Calculated properties

Q: What does PET-OMAD-S (machine-learned potential) give for Ta4Re3Ir in Pmmm, no. 47?
A: The polycrystalline shear modulus in the Voigt-Reuss-Hill approximation is 108.3 GPa, the VRH Young's modulus is 287.4 GPa, the highest Γ-point phonon frequency of the simulation cell is 201.7 1/cm, the polycrystalline Poisson's ratio ν (Hill average) is 0.327, the longitudinal sound velocity v_l (polycrystalline) is 4.683 km s⁻¹ and the speed of sound (shear waves, polycrystal) is 2.373 km s⁻¹.

Q: What does hybrid DFT (HSE06) give for substitutional rhenium on the copper site in wurtz-stannite MgCu2SiS4 (site fraction 1/8) (remark: doubtful: differences from other cells or methods may come from unequal k-meshes, smearings or other settings)?
A: The maximum local spin moment is 0.985 μB.

Q: What does DFT (r2SCAN) give for the (100) face of ordered In0.6Ga0.4As0.4Sb0.6 in I-4m2, no. 119 (6.6 Å thick layer)?
A: The conduction band minimum below the vacuum level is 4.6 eV.

Q: What does DFT-LDA give for Be7FeCu8 in I4/mmm (close pair) (remark: doubtful: it includes the strain energy of another functional's geometry)?
A: The pair interaction energy (negative = attractive) is -0.383 eV.

Task: estimate the HSE12s result for a (010) film of Ca2VO4 (about 14 Å thick (on the ordered crystal's own axes), with Mg for the outermost Ca).
Answer: calculated band gap 4.1 eV

Task: estimate the hybrid DFT (HSE06) result for the (11-20) face of SrLa2P in R3m, no. 160 (4.1 Å thick layer).
Answer: N(E) within ~0.2 eV of E_F 1.101 states/eV per atom

Task: estimate the HISS result for the (001) face of LiBeN in P21/c, no. 14 (4.7 Å thick layer) (remark: doubtful: it includes the strain energy of another functional's geometry).
Answer: surface energy 2.7 J/m2

Task: estimate the r2SCAN+rVV10 result for GeSi2 in I41/amd, no. 141.
Answer: calculated min. direct gap 0.614 eV

Task: estimate the HSE06+D3(BJ) result for the neutral hydrogen self-interstitial in BaP2O4H4 in Ccce, no. 68 (pure-element reservoirs, 44-atom supercell) (remark: doubtful: it includes the strain energy of another functional's geometry).
Answer: defect formation enthalpy ΔH_f 2.7 eV

Q: What does Stillinger-Weber (force field) give for Cd2HgSeTe2 in Cm, no. 8?
A: The polycrystalline shear modulus in the Voigt-Reuss-Hill approximation is 20.36 GPa, the VRH Young's modulus is 53.18 GPa, the polycrystalline Poisson's ratio ν (Hill average) is 0.306, the longitudinal sound velocity v_l (polycrystalline) is 3.316 km s⁻¹, the speed of sound (shear waves, polycrystal) is 1.753 km s⁻¹ and the Θ_D (elastic) is 184.3 K.

Task: estimate the r2SCAN+rVV10 result for a neutral Hf-on-Ni antisite in HfNi4Si2 in P42/mnm (28-atom cell).
Answer: N(E) within ~0.4 eV of E_F 0.654 states/eV per atom

Task: estimate the PET-MAD-S 1.6 (machine-learned potential) result for SnSeTe in Pnma.
Answer: formation enthalpy -0.2 eV/atom

Q: What does DFT (r2SCAN) give for substitutional platinum on the gold site in Zr2AuAg in I4/mmm, no. 139 (site fraction 1/8)?
A: The a is 4.290 Å, the cell parameter along the c axis is 8.425 Å, the average of the 12 shortest interatomic distances from the doping site is 2.988 Å and the relative change in volume per atom is -0.345 %.

Q: What does DFT (r2SCAN) give for Ta4CN in C2/m, no. 12?
A: The a is 11.16 Å, the cell length b is 3.099 Å, the cell parameter along the c axis is 5.369 Å, the D_calc is 15.29 g/cm³, the mean distance to the closest neighbouring atom is 2.175 Å and the ∠(a, c) of the conventional cell is 118.7 degrees.

Q: What does r2SCAN+D3(BJ) give for TiSnPt2Se8 in P3m1, no. 156?
A: The a is 3.712 Å and the cell parameter along the c axis is 22.78 Å.

Q: What does DFT (r2SCAN) give for Ca2Ir4NiP3 in P-4m2, no. 115?
A: The a is 4.065 Å and the cell parameter along the c axis is 9.639 Å.

Q: What does r2SCAN+D4 give for BaCuP2O7 in P-1, no. 2?
A: The maximum local spin moment is 0.732 μB.

Task: estimate the MS-PBEl result for Ti2In5 in P4/mbm, no. 127.
Answer: N(E) within ~0.4 eV of E_F 0.633 states/eV per atom

Task: estimate the DFT (PBEsol) result for HfZrTiNi4As4 in Pm, no. 6 (remark: doubtful: the average over energy may be far from the value at the Fermi level itself, and can even change the other way).
Answer: N(E) within ~0.4 eV of E_F 0.409 states/eV per atom

Task: estimate the hybrid DFT (HSE06) result for Ag4Cu in R-3m, no. 166 (remark: doubtful: it includes the strain energy of another functional's geometry).
Answer: formation enthalpy 0.1 eV/atom

Task: estimate the hybrid DFT (HSE06) result for the (110) face of Sr3Au2Ga4 in C2/m, no. 12 (8.3 Å thick layer).
Answer: calculated band gap 0.0 eV

Task: estimate the DFT (PBEsol) result for a neutral iridium-on-nickel antisite in Ir2RhNiAl4 in P4mm, no. 99 (pure-element reservoirs, 32-atom supercell).
Answer: defect formation enthalpy ΔH_f -0.5 eV

Q: What does hybrid DFT (HSE06) give for the (100) face of Rb2CuAuCl2Br4 in I4/mmm, no. 139 (11.1 Å thick layer)?
A: The conduction band minimum below the vacuum level is 5.3 eV.

Task: estimate the r2SCAN+SOC result for a neutral scandium-on-rhodium antisite (next to 6 Ga, 6 Rh and 2 Sc) in ScRh4Ga3 in Pmmm, no. 47 (simulation box of 32 atoms).
Answer: N(E) within ~0.4 eV of E_F 0.352 states/eV per atom